We ran HSE06-D3(BJ)//r2SCAN+rVV10 with a CCSD(T) cluster correction on the reaction O-H* + AsCl3 → O-AsCl2* + HCl (first ligand exchange) on OH-terminated α-cristobalite SiO2(101) with 4.9 OH nm⁻² as single silanols (periodic cell with a 1.63 nm² cross section) (remark: not checked against measurements) and found that its reactant Ead (negative for exothermic adsorption) is -0.61 eV, its reaction energy from separated reactants to separated products is -0.05 eV, its energy of the adsorbed products relative to the separated reactants, prior to desorption is -0.32 eV and its desorption energy of the gas-phase product is 0.26 eV.